Computed values

Task: estimate the r²SCAN+rVV10 result for Hf-doped wurtzite Al0.75Sc0.25N with Hf on 6.25% of cation sites and charge-compensating vacancies on 2.08% of cation sites (single-domain (0001) epitaxial film, +1% biaxial strain, alloy modeled by one Al32Sc12Hf3N48 SQS) (remark: not checked against measurements).
Answer: elastic stiffness constant C11 297 GPa, elastic stiffness constant C12 146 GPa, elastic stiffness constant C13 126 GPa, elastic stiffness constant C33 200 GPa and elastic stiffness constant C44 114 GPa

Q: What does r²SCAN+rVV10 give for Sr-Zr codoped zincblende GaN with 8.33% and 8.33% of the cations replaced, respectively (zero pressure, one Ga40Sr4Zr4N48 SQS) (remark: not checked against measurements)?
A: The energy difference from the wurtzite phase, E − E_wurtzite is 29.1 meV per formula unit.

Task: estimate the rev-vdW-DF2//r²SCAN+rVV10 result for the etch step CCl4(g) → CCl3 (on 3 Cu) + Cl (on 3 Cu), where the CCl3 is held only through its Cl, with no bond from its C to the surface (CCl4 breaking its C-Cl bond) on Cu (111) surface, no adsorbates (surface area of 0.88 nm² per cell) (remark: not checked against measurements; a far lower form of the product probably exists).
Answer: activation energy of the reverse reaction 0.93 eV

Q: What does ωB97M-V//ωB97X-D3(BJ) give for the gas-phase dissociation GeMe3(NCO)⁺ → GeMe2(NCO) + CH3⁺ (remark: not checked against measurements)?
A: The energy of dissociation at 0 K is 3.67 eV.